Computed values

crystal & case & functional & remark & stable charge state q at E$_{F}$ = E$_{V}$ (4H-SiC) [e] & q at E$_{F}$ = E$_{CBM}$ (4H-SiC) [e] \\
\hline
La on Si's site with added H near the interface of nitrided SiO2 on the polar faces of 4H-SiC & 2.9 Å into the 4H-SiC from interface 1, the Si face, (0001), of 4H-SiC against nitrided SiO2 & r²SCAN & one site in one model; shallow levels aren't counted & 1 & -1 \\